crystal & system & method & remark & density of states within about 0.2 eV of the Fermi level [states/eV per atom] & spin polarisation near the Fermi level [%] & largest spin moment on one atom [μB] & energy relative to the unstrained cell [meV/atom] & mean in-plane stress, positive in tension [GPa] \\
\hline
cubic double perovskite ReCrSr2O6 & (001) plane strained biaxially by -0.5% & PBE & doubtful & 0.252 & -99.92 & 2.318 & 0.706 & -1.629 \\